Q: What does HSE06 give for an O vacancy with added H near the interface of amorphous HfO2 on amorphous InGaZn4O7 (1.8 Å into the amorphous HfO2 from interface 1) (remark: one site in one model; a metastable level; includes a wider rearrangement of the stack; this method missed its lab check)?
A: The trap energy ET − EV for the +2/+1 transition, with respect to the a-InGaZn4O7 valence band is 1.22 eV.